DFT results

Within PBEsol ΔSCF on r²SCAN+rVV10 geometries, a surface F atom (bonded to Hf; 0.5 Å below the adsorbate-free surface's top heavy atom) beside intact adsorbed H2S on monoclinic HfO₂(-111) fluorinated to 18.3 F atoms/nm² (coverage 0.76 per nm²) (remark: its lab check passed, but had no case like this; the surface is metastable, as it has a lower form; a bond of the surface opens) is found to have a F 1s binding energy (referenced to the vacuum level of the adsorbate-free surface, calibrated to one measured line) of 691.07 eV.